S4SbV (No. 12) was studied in r2SCAN+rVV10, where its log moment slope with log volume equals 0.16 and its hydrostatic bulk modulus equals 26.9 GPa.